A single additional P atom in cobalt monosilicide (CoSi) (space group P2_13) (kick-out configuration on an Si site) was studied in r²SCAN (remark: not checked against measurements; a lower pair with a displaced host atom isn't counted; may not be converged with the cell's size), where its formation energy relative to the most stable P site in the extreme Co-rich limit, where a native defect has zero formation energy equals 6.56 eV, its formation energy relative to the most stable P site in the extreme Si-rich limit, where a native defect has zero formation energy equals 4.88 eV and its relative formation energy of P (most stable site = 0) at chemical potentials midway between the two limits equals 5.72 eV.